Simulation summary

Within rSCAN, SrLa2FeO6 (R-3) (remark: doubtful: it includes the strain energy of another functional's geometry) is found to have an E_form of -2.78 eV atom⁻¹.